Calculated properties

At the HSE06-D3(BJ)//r2SCAN+rVV10 level, MoCl5 adsorbed on a full inhibitor layer of bis(dimethylamino)dimethylsilane (bound by SiMe2(NMe2)2 + H* → SiC4H12N* + C2H7N; 2.1 per nm²), less one molecule per cell, on a-SiO2 with a surface OH coverage of 4.1 per nm² (1.45 nm² cell) (remark: not checked against measurements; a better pose may have been missed; one patch of a glass that a learned potential made; the reference layer relaxed to a lower form; the slab has a lower form) shows a molecular ΔE_ads (negative for binding) of -0.83 eV.